First-principles data

## HfO8Ti2W in Pmm2, orthorhombic, bismuth-for-titanium substitution (site 1 of 2), sublattice concentration 1/4
DFT (PBEsol) results
remark: doubtful: the average over energy may be far from the value at the Fermi level itself, and can even change the other way
N(E) within ~0.4 eV of EF: 0.197 states/eV per atom

## CoMnP in P-62m, hexagonal
revPBE results
remark: doubtful: the average over energy may be far from the value at the Fermi level itself, and can even change the other way
N(E) within ~0.4 eV of EF: 0.641 states/eV per atom
degree of spin polarisation around EF: -28.67 %

## Al2CuNi in P4/mmm, tetragonal
DFT (PBEsol) results
remark: doubtful: the average over energy may be far from the value at the Fermi level itself, and can even change the other way
N(E) within ~0.4 eV of EF: 0.238 states/eV per atom

## Bi in Im-3m
PBE+D3 results
remark: doubtful
N(E) within ~0.4 eV of EF: 0.613 states/eV per atom

## TiNbO4 in Pmma, Zr substituting for Ti, 1 in 4
DFT (PBEsol) results
N(E) within ~0.4 eV of EF: 0.585 states/eV per atom

## B4ThW in Cmmm, orthorhombic
DFT (r2SCAN) results
N(E) within ~0.4 eV of EF: 0.301 states/eV per atom

## Co3NiSi2 in P21/m
DFT-LDA results
N(E) within ~0.4 eV of EF: 0.851 states/eV per atom
Hill shear modulus: 114.1 GPa
isotropic Young's modulus in the Voigt–Reuss–Hill (VRH) scheme: 298.9 GPa
Poisson's ratio from the Hill-averaged bulk and shear moduli: 0.309
longitudinal acoustic velocity (polycrystalline average): 7.198 km/s
polycrystalline transverse sound velocity: 3.781 km/s

## B2 MnZn
DFT (PBE) results
N(E) within ~0.4 eV of EF: 0.606 states/eV per atom
largest atomic spin magnetic moment: 3.319 μB
observed: Mn0.50Zn0.50 (alloy, β1, CsCl type, Pm-3m): ordered moment = 3.4 μB (for Mn, canted, total Mn moment, neutron diffraction)

## LaB6 (lanthanum hexaboride) in Pm-3m, cubic
DFT (PBE) results
N(E) within ~0.4 eV of EF: 0.114 states/eV per atom

## monoclinic NbTe2 in C2/m, neutral Nb vacancy (site 1 of 2), 27-atom cell
DFT (PBE) results
N(E) within ~0.4 eV of EF: 0.512 states/eV per atom

## Al3GePd4 in R3, rhombohedral, tin-for-germanium substitution, sublattice concentration 1/4
DFT (PBEsol) results
remark: doubtful
N(E) within ~0.4 eV of EF: 0.218 states/eV per atom

## Li2PtOsO6 in R-3
MS2 results
N(E) within ~0.4 eV of EF: 0.424 states/eV per atom

## ZrS (zirconium monosulfide) in Pmmn, orthorhombic, +1% biaxial strain in the (100) plane
DFT (PBE) results
N(E) within ~0.4 eV of EF: 0.611 states/eV per atom

## rock-salt scandium mononitride, neutral interstitial carbon, 32 atoms per supercell
DFT-LDA results
N(E) within ~0.4 eV of EF: 0.127 states/eV per atom

## Mg3CuO4 in Pm-3m, neutral O vacancy (next to 6 Mg), 32-atom cell
AM05 results
N(E) within ~0.4 eV of EF: 0.260 states/eV per atom

## Cu3Mg3P4 in P-43m, cubic
DFT-LDA results
N(E) within ~0.4 eV of EF: 0.446 states/eV per atom